First-principles data

Na₃Cl₂Br [P6̄m2, No. 187], +3% equibiaxial strain in (0001), other strain components zero
functional: GGA-PBEsol
remark: without LO-TO splitting
highest phonon wavenumber at q = 0 (without LO–TO splitting): 227 cm⁻¹